Calculated properties

Task: estimate the rev-vdW-DF2 result for an ordered monolayer of the thiol C8H18S (R-SH → RS* + ½ H2, R = octyl) on clean Ru(0001) single-crystal surface (3.97 molecules/nm², 1 per cell) (remark: this kind of calculation missed its lab check; such tilts were far too large).
Answer: tilt angle of the tails relative to the surface normal 47 °

Task: estimate the LAK on r²SCAN geometries result for a Zn atom (neighbours O at 1.95, 2.01, 2.06, 2.09 and 2.30 Å; nearest metal Zn at 2.81 Å; 7.2 Å from the defect) at an O vacancy holding one H (charge 0; as H on metal; the missing O was bonded to 4 Zn; nearest metals Zn at 1.7 Å, Zn at 2.0 Å, Zn at 2.3 Å, Zn at 2.7 Å and Zn at 3.2 Å) in amorphous Ga-Zn mixed oxide with a molar Ga-to-Zn ratio of 1:2 (remark: a learned potential made the glass; it may ionize in a larger cell; this form is never the stable one in HSE06).
Answer: s-orbital spin population in the atom's PAW sphere 0.003 electrons, p spin population ρ_p inside the atom's PAW sphere 0.002 electrons and atomic d spin population ρ_d within the PAW radius 0.001 electrons